crystal  system  functional  result
gaseous OsOCl2  name: dichlorooxoosmium  ωB97X-D3(BJ)  stockholder (Hirshfeld) charge on Os 0.38 e; stockholder (Hirshfeld) charge on O -0.15 e; Hirshfeld partial charge on each chlorine atom -0.11 e
gaseous OsMe4  name: tetramethylosmium  ωB97X-D3(BJ)  stockholder (Hirshfeld) charge on Os 0.37 e; Hirshfeld partial charge on each Me ligand -0.09 e
gaseous OsS2⁺  doublet, cation of: osmium disulfide  ωB97X-D3(BJ)  stockholder (Hirshfeld) charge on Os 0.55 e; Hirshfeld partial charge on each sulfur atom 0.22 e; Hirshfeld spin density on Os 0.69; Hirshfeld ρ_s per S atom 0.16